DFT results

ScNbH2 (No. 47), +1.2% isotropic strain within the (100) plane by GGA-PBE → electronic density of states near the Fermi level (within about 0.2 eV) 0.460 states/eV per atom, energy relative to the unstrained structure 2.388 meV per atom, mean biaxial stress (tension positive) 2.979 GPa